Computed values

According to ωB97M-V//r²SCAN+rVV10, tricarbonyl(trimethylenemethane)ruthenium adsorbed on a full inhibitor layer of dichlorodimethylsilane (bound by SiMe2Cl2 + H* → SiC2H6Cl* + HCl; 2.6 per nm²) on amorphous Si3N4, surface groups: 4.3 NH2/nm² + 4.3 NH/nm² (slab cell with a surface area of 1.16 nm²) (remark: not checked against measurements; one patch of a glass that a learned potential made; the slab has a lower form) has a molecular adsorption energy (negative if bound) of -0.61 eV.
At the r²SCAN ΔSCF on r²SCAN+rVV10 geometries level, a Cl atom (in Cl3W; bonded to W, and to 2 Mo of the surface; Cl-W 2.68 Å, Cl-surface Mo 2.60 to 2.68 Å) of the adsorbed product of the step WCl4* → WCl3* + Cl* (earlier: WCl5 dissociates at its bond to Cl) on clean Mo(110) (surface concentration Γ = 0.89 nm⁻²) (remark: not checked against measurements; the product may have lower forms) shows a core-level Cl 2p3/2 binding-energy shift (relative to Cl bonded to H in gaseous HCl, after adding the adsorbate-free surface's work function) of -3.87 eV, an initial-state part of the Cl 2p3/2 shift (relative to Cl bonded to H in gaseous HCl, after adding the adsorbate-free surface's work function) of 0.53 eV and a final-state (screening) part of the Cl 2p3/2 shift (relative to Cl bonded to H in gaseous HCl, after adding the adsorbate-free surface's work function) of -4.40 eV.
According to DFT-r2SCAN, an O atom (bonded to 4 In; 3.82 Å from the defect) at an O vacancy holding two H (charge +2; as one H on metal and a hydroxyl; the missing O was bonded to 1 In and 2 Ga; nearest metals Ga at 1.7 Å, Ga at 2.2 Å, In at 2.4 Å, In at 3.2 Å and Ga at 3.4 Å) in amorphous InGaO_x (In/Ga = 3/1) (remark: such values missed their lab check; a learned potential made the glass; includes a lasting rearrangement of the glass) has a quadrupole coupling C_Q of ¹⁷O of 1.20 MHz and a field-gradient asymmetry η of 0.48.
At the harmonic transition-state theory on rev-vdW-DF2 level, the cleavage of adsorbed CHCHCCHC into adsorbed CHCCCHC and one H adatom on the Si-terminated (021) face of TiSi2 in the C49 structure (lattice constants ordered a < c < b) (remark: this method missed its lab check on barriers; the saddle has no imaginary mode on a rigid slab) shows a log10 of the forward rate constant in s⁻¹ (200 °C) of -5.0, a log10 of the forward rate constant in s⁻¹ (300 °C) of -1.7 and a log10 of the forward rate constant in s⁻¹ (400 °C) of 0.7.
At the ωB97M-V/SMD//B3LYP-D4 level, the wet-etch step in which HF2⁻(aq) cleaves the Zn-O bond of Zn(OH)(H2O)2-OIn(OH)2(H2O) (a cluster standing in for IGZO, ITO or another oxide of In, Ga, Zn or Sn) (pathway with the entering group first bound to the metal, at 1 M etchant with 3 more explicit waters) (remark: this method missed its lab check; includes the metal's uptake of water; the metal may hold too few waters; forms with a further bridge, which can be much lower, were left out) shows a Gibbs energy of the product complex relative to the separated reactants (25 °C) of -5.8 kJ/mol.
According to r²SCAN+rVV10, the reaction [C6H12S]H* + RuO4 → [C6H12S]ORuO2(OH)* at a full inhibitor layer of hexanethiol (bound by HexSH → C6H13S* + ½ H2; 6.1 per nm²) on bare Cu(111) (1.48 nm² cell) has a Bader charge of the reacting C atom at the transition state of -0.22 e and a Bader charge of the reacting H atom at the transition state of 0.40 e.
At the rev-vdW-DF2//r²SCAN+rVV10 level, the reaction GeH2(g) → GeH2* (addition to dangling bonds; the Ge atom bridges the two sites) at the two atoms of one dimer (bare Si and bare Si) on otherwise hydrogen-covered silicon (001)-(2×1) surface (lateral cell area of 2.36 nm²) (remark: not checked against measurements; one of the step's bonds has already formed) shows an adsorption energy before reaction (negative if bound) of -1.63 eV.
According to r²SCAN+rVV10, yttrium and tantalum co-doped HfO2, monoclinic P21/c polymorph, 6.25% and 6.25% of cation sites respectively (no applied stress, one SQS realization with cell contents Hf28Y2Ta2O64) (remark: not checked against measurements) has an energy relative to the polar Pca21 phase of -36.8 meV per formula unit.